Computed values

We ran PBE+D3(BJ) on K$_2$AlInTe$_4$ (I-42m) and found that its m$_h$* (harmonic average over directions) is 0.604 mₑ, its polycrystalline shear modulus in the Voigt-Reuss-Hill approximation is 14.47 GPa, its VRH Young's modulus is 35.70 GPa, its highest Gamma-point phonon wavenumber of the calculated cell is 297.4 cm⁻¹, its ΔE$_{mix}$ vs. I4/mcm KAlTe$_2$ and I4/mcm KInTe$_2$ is 3.227 meV per atom and its VRH Poisson's ratio is 0.233.

When a nanosheet of SnPtS$_4$ (P2/m) (3L) is calculated with PBE+D3(BJ), the m$_h$* (harmonic average over directions) is 0.903 mₑ.

We ran WC on Sc$_4$AlInN$_6$ (Cmmm) (remark: doubtful) and found that its m$_h$* (harmonic average over directions) is 0.364 mₑ.

We ran DFT (LDA) on BaSe$_2$ (C2/c) (remark: doubtful) and found that its m$_h$* (harmonic average over directions) is 1.097 mₑ.

When HfGe$_3$Si$_4$O$_{16}$ (P1) is calculated with DFT (PBE) (remark: doubtful), the m$_h$* (harmonic average over directions) is 5.631 mₑ.

We ran DFT (PBE) on Si$_2$GeS$_6$ (C2) (remark: doubtful) and found that its m$_h$* (harmonic average over directions) is 2.913 mₑ.

When MgCdIn$_4$O$_8$ (F-43m) is calculated with DFT (r2SCAN) (remark: doubtful), the m$_h$* (harmonic average over directions) is 8.583 mₑ.

We ran GLLB-SC on Ge5STe4 (Cm) and found that its m$_h$* (harmonic average over directions) is 0.059 mₑ.

We ran DFT (PBE) on a sheet of WTeS (C2/m) (1 layer) and found that its m$_h$* (harmonic average over directions) is 1.761 mₑ.

We ran DFT (LDA) on Hf$_4$ZrS$_{10}$ (C2/m) and found that its m$_h$* (harmonic average over directions) is 0.615 mₑ.

We ran DFT (LDA) on Cs$_3$BiAs$_2$F$_{18}$ (P-3) (remark: doubtful) and found that its m$_h$* (harmonic average over directions) is 8.531 mₑ.

We ran DFT (r2SCAN) on Cd$_3$Hg$_3$Be$_2$Zn$_4$S$_{12}$ (Cm) and found that its m$_h$* (harmonic average over directions) is 0.443 mₑ and its ΔE$_{mix}$ vs. P3m1 CdHgZn$_2$S$_4$ and P3m1 CdHgBe$_2$S$_4$ is -2.780 meV per atom.

We ran PBE+D3(BJ) on a nanosheet of γ-InSe (3L) and found that its m$_h$* (harmonic average over directions) is 1.491 mₑ.

We ran rev-vdW-DF2 on a nanosheet of alpha-SnSe (Pnma) (3L) (remark: doubtful) and found that its m$_h$* (harmonic average over directions) is 0.214 mₑ.

We ran rev-vdW-DF2 on ScBiO$_2$Se (Cmcm) and found that its m$_h$* (harmonic average over directions) is 0.476 mₑ.

We ran optB88-vdW on ZrGeHf$_4$O$_{12}$ (I222) (remark: doubtful) and found that its m$_h$* (harmonic average over directions) is 2.724 mₑ.

When InB2Al3N6 (P1) is calculated with DFT (PBE) (remark: doubtful: the cells may differ in a second way, such as a distortion that only some of them made, so their differences needn't come from the stated change), the m$_h$* (harmonic average over directions) is 1.678 mₑ.

When WMo$_3$S$_5$Se$_3$ (Pm) is calculated with r2SCAN+rVV10, the m$_h$* (harmonic average over directions) is 0.823 mₑ.

We ran LDA (VWN) on WMoS2Se2 (Cm) and found that its m$_h$* (harmonic average over directions) is 0.871 mₑ.

We ran DFT (PBEsol) on MgPbF4 (P4/mmm) and found that its m$_h$* (harmonic average over directions) is 1.887 mₑ.

When Ga$_4$AlP$_5$ (I-4) is calculated with DFT (PBEsol), the m$_h$* (harmonic average over directions) is 0.226 mₑ.

We ran non-SCC DFTB+LJ (tight binding) on a sheet of BN (P-6m2) (1 layer) and found that its m$_h$* (harmonic average over directions) is 0.641 mₑ.

We ran DFT (LDA) on PbAl$_2$O$_4$ (Ama2) (remark: doubtful) and found that its m$_h$* (harmonic average over directions) is 1.690 mₑ.

When Li$_2$TaNbO$_6$ (I4mm) is calculated with DFT (r2SCAN) (remark: doubtful), the m$_h$* (harmonic average over directions) is 1.622 mₑ.

We ran PBE+D3(BJ) on In3Al2GaN6 (P31m) and found that its m$_h$* (harmonic average over directions) is 0.359 mₑ.

We ran PBE+D3(BJ) on a nanosheet of MnBi$_2$Te$_4$ (R-3m) (number of layers: 1) and found that its m$_h$* (harmonic average over directions) is 0.421 mₑ and its maximum local spin moment is 4.171 μ_B.

We ran PBE+D3(BJ) on a nanosheet of Sn$_3$GeS$_8$ (P2/m) (2L) and found that its m$_h$* (harmonic average over directions) is 0.410 mₑ.

When AlIn3O6 (R3) is calculated with DFT (PBE) (remark: doubtful), the m$_h$* (harmonic average over directions) is 1.761 mₑ.

We ran DFT (PBE) on Na$_2$Li$_2$Ba$_3$SrH$_{12}$ (P-4m2) (remark: doubtful) and found that its m$_h$* (harmonic average over directions) is 0.446 mₑ.

We ran AM05 on Ba$_2$SrSn$_3$O$_9$ (P-3m1) (remark: doubtful) and found that its m$_h$* (harmonic average over directions) is 0.974 mₑ.

When ZrS$_2$ (Pnma) is calculated with r2SCAN+D3(BJ)-ATM (remark: doubtful), the m$_h$* (harmonic average over directions) is 0.633 mₑ.

When BiSbBr6 (C2) is calculated with DFT (LDA), the m$_h$* (harmonic average over directions) is 2.127 mₑ.